VCo2Si (Fm-3m)
functional: DFT-PBEsol
total magnetic moment per atom: 0.67 μB per atom